Simulation summary

compound; system; functional; remark; result
binding of CH3O3S⁻ to [Ti(OH)4(H2O)2] in water with uptake of one H⁺ to form [Ti(CH3O3S)(OH)3(H2O)2] and H2O; ligand, in any protonation state: methanesulfonate; DLPNO-CCSD(T)/CBS//B3LYP-D4 plus ωB97M-V/SMD solvation with no outer waters and a literature proton hydration energy; not checked against measurements, and ωB97M-V/SMD's mean absolute error on binding constants is 8.1 log units; log K value for the reaction at 25 °C 7.2
reaction [SnCl(OH)5]²⁻ + Cl⁻ + H⁺ ⇌ [SnCl2(OH)4]²⁻ + H2O in aqueous solution; -; ωB97M-V/SMD//B3LYP-D4 with no outer waters and a literature proton hydration energy; not checked against measurements, and ωB97M-V/SMD's mean absolute error on binding constants is 8.1 log units; "log K value for the reaction at 25 °C 12.0; standard reaction free energy ΔG° at 25 °C -68.4 kJ/mol"
aqueous equilibrium [NbO(O2)(OH)2(H2O)2]⁻ + H2O2 ⇌ [NbO(O2)2(H2O)2]⁻ + 2 H2O; ligand, in any protonation state: peroxide; r2SCAN-D4/SMD//B3LYP-D4 with no outer waters; not checked against measurements, and ωB97M-V/SMD's mean absolute error on binding constants is 8.1 log units; log K value for the reaction at 25 °C 5.8
ligand-exchange equilibrium [Si(C2O4)(OH)3]⁻ + C2H2O4 ⇌ [Si(C2O4)2(OH)(H2O)]⁻ + H2O in water; ligand, in any protonation state: oxalate; DLPNO-CCSD(T)/CBS//B3LYP-D4 plus ωB97M-V/SMD solvation with no outer waters; not checked against measurements, and ωB97M-V/SMD's mean absolute error on binding constants is 8.1 log units; log K value for the reaction at 25 °C 3.3